Calculated properties

crystal; space group; method; remark; energy relative to the P-4m2 ordering with 22% unlike pairs [meV atom⁻¹]
Ga2Al4P3Sb3; Pmm2; MS2; doubtful: it includes the strain energy of another functional's geometry; -0.262
GaAlSb2; Pmm2; DFT (LDA); doubtful: it includes the strain energy of another functional's geometry; 1.549